Crystal	Space group	System	Method	EA [eV]
MgZn3O4	P3m1	(11-20) surface, 6.4 Å film	DFT-LDA	4.33